Calculated properties

an epitaxial two-monolayer Ti film constrained to the in-plane lattice of its Ta(110) substrate was studied in GGA-PBEsol (remark: the added element's arrangement is assumed), where its d-band center of surface-layer Ti relative to the Fermi level equals 1.23 eV.
Within r2SCAN+rVV10, bare TiC(100) is found to have a d-band center of surface-layer Ti relative to the Fermi level of 1.91 eV.
Within GGA-PBEsol, Ti(0001) under 3% of biaxial compression (remark: the program warned about an electronic state; the clean slab's structure differs between functionals) is found to have a d-band center of surface-layer Ti relative to the Fermi level of 1.12 eV.